First-principles data

crystal; symmetry; functional; result
C6H4N4O2Zn; P212121; r2SCAN+rVV10; "average QTAIM atomic volume of Zn 10.2 Å³; average QTAIM atomic volume of C 9.6 Å³; average QTAIM atomic volume of O 15.9 Å³; average QTAIM atomic volume of N 13.7 Å³; average QTAIM atomic volume of H 6.3 Å³"
CsIn₄I₅; C2/m, no. 12; r2SCAN+rVV10; "average QTAIM atomic volume of Cs 40.6 Å³; average QTAIM atomic volume of In 33.2 Å³; average QTAIM atomic volume of I 52.3 Å³"
K2ReBr4F2; C2/m; r2SCAN+rVV10; "average QTAIM atomic volume of K 21.2 Å³; average QTAIM atomic volume of Re 13.8 Å³; average QTAIM atomic volume of Br 35.7 Å³; average QTAIM atomic volume of F 17.2 Å³"
La₂Zn₃In; Fmmm, no. 69; r²SCAN; "average QTAIM atomic volume of La 24.5 Å³; average QTAIM atomic volume of Zn 22.8 Å³; average QTAIM atomic volume of In 30.4 Å³"
Sc₁₀B₂Cl₁₅; P-1, no. 2; r²SCAN; "average QTAIM atomic volume of Sc 10.9 Å³; average QTAIM atomic volume of B 21.4 Å³; average QTAIM atomic volume of Cl 28.2 Å³"
Pd₂SbTe₃; P-3m1, no. 164; r²SCAN; "average QTAIM atomic volume of Pd 18.9 Å³; average QTAIM atomic volume of Sb 25.8 Å³; average QTAIM atomic volume of Te 28.1 Å³"
C₁₆H₈O₉Sn₃; P-1, no. 2; r2SCAN+rVV10; "average QTAIM atomic volume of Sn 25.5 Å³; average QTAIM atomic volume of H 6.5 Å³; average QTAIM atomic volume of C 8.8 Å³; average QTAIM atomic volume of O 15.2 Å³"
YBi₃Se₆; P2₁/m, no. 11; r2SCAN+rVV10; "average QTAIM atomic volume of Y 15.6 Å³; average QTAIM atomic volume of Bi 24.5 Å³; average QTAIM atomic volume of Se 32.3 Å³"